formula  space group  theory  reflectance (450 nm) [%]  reflectance (550 nm) [%]  reflectance (633 nm) [%]  reflectance (650 nm) [%]
Rh3Zn2Ge  Cmmm  DFT (r2SCAN)  51  50  49  49
Pd$_{2}$B  Pnnm, No. 58  DFT (r2SCAN)  44  42  39  41
Y2Ga2Te  R-3m  DFT (r2SCAN)  44  50  46  45
ScTi2GaN  P4/mmm  DFT (r2SCAN)  54  52  49  49
GaMg$_{7}$  I4/mmm, No. 139  DFT (r2SCAN)  87  87  88  88
AmTh$_{4}$O$_{10}$  I4/mmm, No. 139  DFT (r2SCAN)  14  15  14  13
Ag3ZnAl4  Immm  DFT (r2SCAN)  71  71  69  69
Al$_{2}$Mg  Fd-3m, No. 227  DFT (r2SCAN)  86  86  84  84